PtZn2O4 (Cm, #8), (001) surface; DFT-r2SCAN (remark: may be polar); surface energy 1.62 J/m2
Zr2CuN3 (P6_3/mmc, #194), (0001) surface; DFT-r2SCAN (remark: may be polar); surface energy 1.70 J/m2
Cu11Sb3 (Amm2, #38), (140) surface; DFT-r2SCAN; surface energy 0.72 J/m2
Fe6Ta6Ti (R-3m, #166), (01-12) surface; DFT-r2SCAN; surface energy 2.91 J/m2
Cd2Pd5Th (Pbam, #55), (031) surface; RPBE (remark: perhaps lowered by a distortion); surface energy 0.70 J/m2
CuV (P4/nmm, #129), (100) surface; DFT-r2SCAN; surface energy 2.14 J/m2
AgPbZn2As3O12 (C2/c, #15), (110) surface; DFT-r2SCAN; surface energy 0.55 J/m2
SnZr2 (Pnma, #62), (012) surface; DFT-r2SCAN; surface energy 1.53 J/m2
Ta3Lu6C8 (P-31m, #162), (2-1-12) surface; DFT-r2SCAN; surface energy 1.39 J/m2
Na3SbO (P2_1, #4), (10-1) surface; r2SCAN+rVV10; surface energy 0.53 J/m2
Zr2HfSi (P4_2/n, #86), (201) surface; DFT-r2SCAN; surface energy 2.07 J/m2
Co3ErSi2 (Imma, #74), (110) surface, without spin polarization; DFT-r2SCAN; surface energy 2.50 J/m2